Simulation summary

α-Al2O3 (R-3c), Zr on Al's site next to Zr on Al's site, charge -1, spin 1/2, about Ci symmetry, nucleus: Al with 6 O at 1.74 to 2.05 Å, 3.33 Å from the atom with the most spin, mean of 2 alike
functional: r2SCAN on HSE06 geometries
aluminum-27 nuclear quadrupole coupling eQV_zz/h: -9.89 MHz
atomic spin population (Voronoi partitioning): 0.003 electrons